Simulation summary

1. Al2GaBP4 in Pmm2, at 3 GPa: DFT-r2SCAN theoretical band gap 1.18 eV